PBEsol gives the band of the bend of OH bonded to C and Hf (mixed with the wag of CH2 bonded to C and O; twist of CH2 bonded to C and O; the higher in wavenumber of 2 such; one mode per cell) at the reacting site after the step O-HfCl3* + glycol → O-HfCl2(OCH2CH2OH)* + HCl (earlier: HfCl4 binds at O-H and loses Cl as HCl) on α-cristobalite SiO2(101) with 4.9 single silanols per nm² (1.6 nm² cell) (remark: not checked against measurements; another conformer than in r2SCAN+rVV10; the product may have lower forms; rough, from few k-points) an IR band intensity per simulation cell (sum over both field directions parallel to the surface) of 7.1 km/mol.